Simulation summary

baddeleyite-type HfO2, S–W defect pair (S_{O}–W_{Hf}), charge +1, spin 1/2, on the O site with 4 Hf at a mean 2.20 Å, about C1 symmetry, nucleus: Hf with 7 O at 2.05 to 2.24 Å, 3.42 Å from the atom with the most spin | DD-PBE0 on HSE06 geometries | net spin within the atom's Voronoi cell 0.006 electrons
4H-SiC, Sc–vacancy defect pair (Sc_{Si}–Vac_{C}), 4H polytype, charge 0, spin 1/2, on the hexagonal site of C and the quasi-cubic site of Si, about Cs symmetry, nucleus: C with 4 Si at 1.87 to 1.90 Å, 4.9 Å from the atom with the most spin, mean of 2 alike | r2SCAN on HSE06 geometries | net spin within the atom's Voronoi cell 0.032 electrons